Q: What does HSE06 give for RbKSb2S4 [C2] (+0.8% biaxial strain in the (001) plane)?
A: The maximum first-shell bond length around rubidium is 3.383 Å and the strain component in the direction normal to (001) is -0.302 %.

Task: estimate the r2SCAN result for RbCa2Cl5 [Immm] (at 6 GPa).
Answer: maximum first-shell bond length around rubidium 3.391 Å and volume strain εV -14.02 %

Q: What does r2SCAN give for SnCaKRbO4 [P2/m, monoclinic] (-1.5% (001) biaxial strain)?
A: The maximum first-shell bond length around rubidium is 2.892 Å and the strain component in the direction normal to (001) is 0.761 %.

Task: estimate the HSE06 result for SnZnKRb [P21/m, monoclinic] (+3.6% (001) biaxial strain).
Answer: maximum first-shell bond length around rubidium 4.567 Å and strain component in the direction normal to (001) -3.891 %

Task: estimate the r2SCAN result for CsRb5Au2Br4 [C2/m] (-0.5% biaxial strain in the (001) plane).
Answer: maximum first-shell bond length around rubidium 3.518 Å and strain component in the direction normal to (001) 0.610 %

Task: estimate the r2SCAN result for BiLi2RbBr3Cl3 [P1, triclinic] (+0.5% (100) biaxial strain).
Answer: maximum first-shell bond length around rubidium 3.595 Å and strain component in the direction normal to (100) -0.364 %

Task: estimate the r2SCAN result for InSnRbBr4Cl2 [C2, monoclinic] (-0.8% (001) biaxial strain).
Answer: maximum first-shell bond length around rubidium 3.494 Å and strain component in the direction normal to (001) 1.265 %

Task: estimate the HSE06 result for CsRb2NbSe3Te [Cm] (+2% uniaxial strain along [010]).
Answer: maximum first-shell bond length around rubidium 3.778 Å